Calculations on olivine Mg₂SiO₄ with DFT-r2SCAN yield a formation energy of -3.13 eV atom⁻¹. Measurements on it find a formation enthalpy of -2174 kJ/mol (298 K). Calculations on Al on the Ge site (site 1 of 5) in trigonal Sn₅Ge₅Si₂ (P3m1) (on 1 of 15 sublattice sites) with DFT (LDA) (remark: doubtful: it includes the strain energy of another functional's geometry) yield an energy of substitution of 0.25 eV. With DFT-PBEsol, we obtain for Cl substituting for B in PtB (R-3m) (1 in 14) an energy of substitution of 3.71 eV. With r2SCAN+D3(BJ)-ATM, we obtain for a nanosheet of BiSeBr (remark: doubtful) a conduction band minimum below the vacuum level of 4.48 eV. Calculations on Cd substituting for Te (6-fold site) in Te4O9 (R-3) (1 in 8) with r2SCAN+D3(BJ) yield a unit-cell parameter a of 9.479 Å, a cell parameter along the c axis of 13.92 Å, a mean dopant–neighbour distance over the 6 closest atoms of 2.245 Å and a change in average atomic volume of -0.487 %. Calculations on Pb substituting for Hf (site 1 of 2) in Hf5TiN6 (R32) (1 in 20) with r2SCAN+rVV10 yield a density of states N(E) averaged over approximately E_F ± 0.4 eV of 0.270 states/eV per atom. Calculations on a substitutional Rh atom in gray tin (Sn) (on 1 of 32 sublattice sites) with DFT-HSE06 yield an energy of substitution of 0.96 eV. With SCAN+rVV10, we obtain for a neutral C antisite on the Si site (site 6 of 10) in monoclinic GeSi₁₃C₂ (Cm) (simulation box of 32 atoms) a density of states N(E) averaged over approximately E_F ± 0.4 eV of 0.085 states/eV per atom. Calculations on tetragonal Rb₂PdBr₄Cl₂ (I4/mmm) with DFT-r2SCAN yield a formation energy of -1.32 eV atom⁻¹. With DFT-PBEsol, we obtain for the (001) surface plane of tetragonal LiBiF₄ (lithium bismuth fluoride) (I4₁/a) (d_slab = 11.2 Å) an ionisation energy of 7.81 eV. Calculations on Pt7Cu (Fm-3m) with r2SCAN+SOC yield a density of states N(E) averaged over approximately E_F ± 0.4 eV of 1.067 states/eV per atom. Calculations on Na on the Mo site (site 1 of 2) in hexagonal MoN (molybdenum nitride) (P6₃/mmc) (dopant: Na, 6.25%) with DFT (LDA) yield a density of states N(E) averaged over approximately E_F ± 0.4 eV of 0.380 states/eV per atom. With PBEsol+DMFT, we obtain for hexagonal RuSnPb₇ intermetallic (P6̄) a maximum dynamically screened moment of a d shell in the paramagnetic state of 0.297 μB, a largest instantaneous d-electron local moment of 1.527 μB and a quasiparticle mass enhancement of 1.141. Calculations on tetragonal NaLiRaSnSe₄ (I4̄) with PET-MAD-S 1.6 (machine-learned potential) yield an aggregate shear-wave velocity V_S of 1.700 km/s and a Θ_D (elastic) of 182.0 K. With DFT-PBEsol, we obtain for a neutral In vacancy (6-fold site) in rhombohedral Pd₃In₂S₂ (palladium indium sulfide) (R3̄m) (28-atom supercell, elemental reference states) an energy of formation of 1.61 eV. Calculations on the (112̄0) surface plane of trigonal Ta₄Al₂CN (P3̄m1) (d_slab = 4.5 Å) with DFT (LDA) yield a density of states N(E) averaged over approximately E_F ± 0.2 eV of 0.503 states/eV per atom.